With transition-state theory on rev-vdW-DF2//r2SCAN+rVV10, we obtain for the reaction [C2H5O]* + Mo(PhEt)2 → [C2H5O]Mo(PhEt)* + PhEt (Mo(PhEt)2 = bis(ethylbenzene)molybdenum) at a full inhibitor layer of ethanol (bound by EtOH → C2H5O* + ½ H2; 6.7 per nm²), less one molecule per cell, on clean (100) surface of TiN (lateral cell area 1.78 nm², under 10 Pa of gas) (remark: not checked against measurements; an unconfirmed saddle; with estimated vibrations) an Arrhenius activation energy E$_{a}$ with the adsorbed state as initial state, T = 250 °C of 2.57 eV, a log10 k$_{fwd}$ (k$_{fwd}$ in s⁻¹, adsorbed reactant) at 250 °C of -11.9, a base-10 logarithm of the reverse rate coefficient in s⁻¹ at 250 °C of 6.5 and a log10 of the reactive sticking probability at 250 °C of -24.4.
With transition-state theory on rev-vdW-DF2//r2SCAN+rVV10, we obtain for the reaction [C2H3O2]* + WCl5 → Cl* + [C2H3O2]WCl4* at a full inhibitor layer of acetic acid (bound by AcOH → C2H3O2* + ½ H2; 7.4 per nm²) on bare W(110) (1.48 nm² cell, gas at 10 Pa) (remark: not checked against measurements; from a constrained structure, not a true saddle; the adsorbed precursor is ionized, so this holds only at about one per cell; with estimated vibrations) an Arrhenius activation energy E$_{a}$ with the adsorbed state as initial state, T = 400 °C of 4.33 eV and a log10 k$_{fwd}$ (k$_{fwd}$ in s⁻¹, adsorbed reactant) at 400 °C of -19.8.
With transition-state theory on optB88-vdW//r2SCAN+rVV10, we obtain for the reaction nPrCOOH → C4H7O2* + H* (by O-H scission; nPrCOOH = butanoic acid) on clean ruthenium (0001) surface (lateral cell area 1.01 nm², under 10 Pa of gas) (remark: r2SCAN+rVV10 missed its lab check on sticking probabilities; with estimated vibrations) an Arrhenius activation energy E$_{a}$ with the adsorbed state as initial state, T = 250 °C of 0.25 eV, a log10 k$_{fwd}$ (k$_{fwd}$ in s⁻¹, adsorbed reactant) at 250 °C of 10.6, a base-10 logarithm of the reverse rate coefficient in s⁻¹ at 250 °C of 0.9 and a log10 of the reactive sticking probability at 250 °C of 0.0.
Calculations on the reaction O-H* + Ta(NtBu)(NMe2)3 → O-Ta(NtBu)(NMe2)2* + HNMe2 (Ta(NtBu)(NMe2)3 = (tert-butylimido)tris(dimethylamido)tantalum) at a full inhibitor layer of (dimethylamino)trimethylsilane (bound by SiMe3(NMe2) + H* → SiC3H9* + C2H7N; 0.7 per nm²) on methyl-terminated amorphous SiO$_{2}$ with residual OH (2.8 Si-CH$_{3}$ and 1.4 OH per nm²), a model of SiOCH (lateral cell area 1.45 nm², under 10 Pa of gas) with transition-state theory on optB88-vdW//r2SCAN+rVV10 (remark: not checked against measurements; one patch of a glass that a learned potential made; the slab may have a lower form; with estimated vibrations) yield an Arrhenius activation energy E$_{a}$ with the adsorbed state as initial state, T = 250 °C of 0.55 eV, a log10 k$_{fwd}$ (k$_{fwd}$ in s⁻¹, adsorbed reactant) at 250 °C of 7.3, a base-10 logarithm of the reverse rate coefficient in s⁻¹ at 250 °C of 5.5, a log10 of the first-order rate constant for desorption of the gaseous product in s⁻¹ at 250 °C of 12.8 and a log10 of the reactive sticking probability at 250 °C of -1.1.
With transition-state theory on HSE06-D3(BJ)//r2SCAN+rVV10, we obtain for the reaction OH* + PhPO3H2 → C6H6O3P* + H2O (PhPO3H2 = phenylphosphonic acid) on a-Al$_{2}$O$_{3}$ with a surface OH coverage of 7.2 per nm² (lateral cell area 1.11 nm², under 10 Pa of gas) (remark: r2SCAN+rVV10 missed its lab check on sticking probabilities; includes a surface proton's move; one patch of a glass that a learned potential made; the slab has a lower form; with estimated vibrations) an Arrhenius activation energy E$_{a}$ with the adsorbed state as initial state, T = 250 °C of 0.60 eV and a log10 k$_{fwd}$ (k$_{fwd}$ in s⁻¹, adsorbed reactant) at 250 °C of 8.5.
Calculations on the reaction [C5H7O2]* + HfCp2Cl2 → Cl* + [C5H7O2]Hf(C5H5)2Cl* (HfCp2Cl2 = dichlorobis(cyclopentadienyl)hafnium) at a full inhibitor layer of acetylacetone (enol) (bound by Hacac + OH* → C5H7O2* + H2O; 3.3 per nm²) on a-HfO$_{2}$ with a surface OH coverage of 6.7 per nm² (lateral cell area 1.19 nm², under 10 Pa of gas) with transition-state theory on r2SCAN+rVV10 (remark: not checked against measurements; from a constrained structure, not a true saddle; one patch of a glass that a learned potential made; with estimated vibrations) yield an Arrhenius activation energy E$_{a}$ with the adsorbed state as initial state, T = 250 °C of 2.13 eV, a log10 of the prefactor of the reaction from the adsorbed state in s⁻¹ at 250 °C of 13.4, a log10 k$_{fwd}$ (k$_{fwd}$ in s⁻¹, adsorbed reactant) at 250 °C of -7.2, a base-10 logarithm of the reverse rate coefficient in s⁻¹ at 250 °C of -1.3 and a log10 of the site-normalized forward reaction rate in s⁻¹ at 250 °C, treating the reaction as irreversible of -15.2.
Calculations on the reaction [C5H14NSi]* + HfCl4 → Cl* + [C5H14NSi]HfCl3* at a full inhibitor layer of (dimethylamino)trimethylsilane (bound by SiMe3(NMe2) → SiC5H14N* + ½ H2; 2.0 per nm²) on bare Co(0001) (1.47 nm² cell, gas at 10 Pa) with transition-state theory on r2SCAN+rVV10 (remark: not checked against measurements; from a constrained structure, not a true saddle; the rate leaves out the wait in a deeper state, so may be far too fast; the top may be a constrained point on the way into the layer; with estimated vibrations) yield an Arrhenius activation energy E$_{a}$ with the adsorbed state as initial state, T = 250 °C of 0.11 eV, a log10 of the prefactor of the reaction from the adsorbed state in s⁻¹ at 250 °C of 12.4, a log10 k$_{fwd}$ (k$_{fwd}$ in s⁻¹, adsorbed reactant) at 250 °C of 11.3, a base-10 logarithm of the reverse rate coefficient in s⁻¹ at 250 °C of -2.3 and a log10 of the reactive sticking probability at 250 °C of -0.4.
With transition-state theory on rev-vdW-DF2//r2SCAN+rVV10, we obtain for the reaction O-H* + Hf(NMe2)4 → O-Hf(NMe2)3* + HNMe2 (Hf(NMe2)4 = tetrakis(dimethylamido)hafnium) at a full inhibitor layer of trimethoxy(propyl)silane (bound by Si(nPr)(OMe)3 + H* → SiC5H13O2* + CH4O; 2.3 per nm²), less one molecule per cell, on hydroxylated monoclinic ZrO2(-111), with 4.5 bridging OH per nm² (1.33 nm² cell, gas at 10 Pa) (remark: not checked against measurements; with estimated vibrations) an Arrhenius activation energy E$_{a}$ with the adsorbed state as initial state, T = 250 °C of 0.23 eV, a log10 k$_{fwd}$ (k$_{fwd}$ in s⁻¹, adsorbed reactant) at 250 °C of 10.9, a base-10 logarithm of the reverse rate coefficient in s⁻¹ at 250 °C of 6.6 and a log10 of the reactive sticking probability at 250 °C of -0.1.
Calculations on the reaction OH* + aniline → NHPh* + H2O on β-Si$_{3}$N$_{4}$(0001) surface terminated with 6.0 OH nm⁻² and 6.0 NH nm⁻² (lateral cell area 1.50 nm², under 10 Pa of gas) with transition-state theory on HSE06-D3(BJ)//r2SCAN+rVV10 (remark: r2SCAN+rVV10 missed its lab check on sticking probabilities; the slab has a lower form) yield an Arrhenius activation energy E$_{a}$ with the adsorbed state as initial state, T = 250 °C of 2.58 eV, a log10 k$_{fwd}$ (k$_{fwd}$ in s⁻¹, adsorbed reactant) at 250 °C of -13.2, a base-10 logarithm of the reverse rate coefficient in s⁻¹ at 250 °C of -3.5 and a log10 of the reactive sticking probability at 250 °C of -23.4.
With transition-state theory on rev-vdW-DF2//r2SCAN+rVV10, we obtain for the reaction RuO4 → RuO3* + O* at a full inhibitor layer of iodoethane (bound by EtI → C2H5* + I*; 2.7 per nm²), less one molecule per cell, on clean copper (111) surface (lateral cell area 1.48 nm², under 10 Pa of gas) (remark: not checked against measurements; with estimated vibrations) an Arrhenius activation energy E$_{a}$ with the adsorbed state as initial state, T = 250 °C of 0.76 eV, a log10 k$_{fwd}$ (k$_{fwd}$ in s⁻¹, adsorbed reactant) at 250 °C of 5.9, a base-10 logarithm of the reverse rate coefficient in s⁻¹ at 250 °C of 10.2 and a log10 of the site-normalized forward reaction rate in s⁻¹ at 250 °C, treating the reaction as irreversible of 4.2.
Calculations on the reaction Mo(NMe2)4 → C8H23MoN4* + H* (by C-H scission; Mo(NMe2)4 = tetrakis(dimethylamido)molybdenum) at a full inhibitor layer of acetic acid (bound by AcOH → C2H3O* + O* + ½ H2; 3.9 per nm²) on clean molybdenum (110) surface (lateral cell area 1.54 nm², under 10 Pa of gas) with transition-state theory on r2SCAN+rVV10 (remark: not checked against measurements; an unconfirmed saddle; the adsorbed precursor is ionized, so this holds only at about one per cell; with estimated vibrations) yield an Arrhenius activation energy E$_{a}$ with the adsorbed state as initial state, T = 250 °C of 1.14 eV, a log10 of the prefactor of the reaction from the adsorbed state in s⁻¹ at 250 °C of 9.4 and a log10 k$_{fwd}$ (k$_{fwd}$ in s⁻¹, adsorbed reactant) at 250 °C of -1.5.
Calculations on the reaction Si-H* + Si2H6 → Si-SiH3* + SiH4 on Si(100)-(2×1) with two H per dimer, one on each dimer atom (lateral cell area 1.18 nm², under 10 Pa of gas) with transition-state theory on optB88-vdW//r2SCAN+rVV10 (remark: r2SCAN+rVV10 missed its lab check on sticking probabilities) yield an Arrhenius activation energy E$_{a}$ with the adsorbed state as initial state, T = 250 °C of 2.21 eV, a log10 k$_{fwd}$ (k$_{fwd}$ in s⁻¹, adsorbed reactant) at 250 °C of -8.9, a base-10 logarithm of the reverse rate coefficient in s⁻¹ at 250 °C of -11.1 and a log10 of the reactive sticking probability at 250 °C of -21.1.